DFT results

PBEsol gives Sn6S5Se (C2/m, No. 12) a bulk modulus B0 of 60 GPa.